Formula	Case	Method	Remark	Harm. freq. [cm⁻¹]
hydroxylated α-cristobalite SiO2(101) (single silanols, 4.9 OH/nm²)	band of the C-C stretch of CH3 bonded to C (mixed with the rock of CH3 bonded to C; antisymmetric N-C stretch of CH2 bonded to C and N; the 3rd highest in wavenumber of 3 such; one mode per cell) at the reacting site after the step O-H* + SiMe3(NEt2) → O-SiMe2(NEt2)* + CH4, cell area 1.6 nm²	rev-vdW-DF2	such values missed their lab check in r2SCAN+rVV10; the product may have lower forms	893